| Crystal | Symmetry | System | Method | Remark | Result |
|---|---|---|---|---|---|
| cubic NiTa3 | Pm-3n | - | WC | - | density of states N(E) averaged over approximately E_F ± 0.4 eV 1.025 states/eV per atom |
| monoclinic Ge3S2Se2Sn | Cm | neutral Ge on the Sn site (3-fold site), 32-atom cell | evGW0@r2SCAN | - | calculated largest spacing between adjacent energy levels near the Fermi level 1.301 eV; calculated E_gap (HOMO-LUMO) 1.301 eV |
| V5P3 | P63/mcm | neutral V vacancy (15-fold site), 32-atom cell, P-rich | PBEsol | - | ΔE_f 0.64 eV |
| monoclinic Bi4Ni2Pt2Ti3 | C2 | - | HSE06 | - | calculated band-gap energy 0.69 eV |
| Zr12AlGaO2 | R-3 | - | LAK | - | calculated band-gap energy 0.00 eV |
| (110) tetragonal CoMoTiV surface | P4mm | 8.5 Å film | LDA | - | calculated band-gap energy 0.00 eV |
| monoclinic BBrCl4Sc4 | C2/m | - | PET-OMAD-S (machine-learned potential) | without LO-TO splitting | highest Γ-point phonon frequency 561 cm^-1 |
| tetragonal P2Pd7Sc | I4/mmm | neutral Pd-site vacancy (4-fold site), 30-atom cell | PBEsol | - | density of states N(E) averaged over approximately E_F ± 0.4 eV 0.374 states/eV per atom |
| monoclinic Ga4Se3Te3 | Cm | neutral Se-site vacancy (site 2 of 3), 30-atom cell, from the pure elements | HSE06 | doubtful: it includes the strain energy of another functional's geometry | ΔE_f 2.32 eV |
| ZrPd2Cu | Pmmn | - | MACE-MPA-0 (machine-learned potential) | - | cell volume per atom 16.0 Å³ per atom |
| (10-10) rhombohedral AuMg4Zn3 surface | R-3m | 6.6 Å film | HSE06 | doubtful: it includes the strain energy of another functional's geometry | specific surface energy 0.89 J/m2 |
| monoclinic F8GeSnZr | Cm | - | r2SCAN0 | - | calculated band-gap energy 6.41 eV |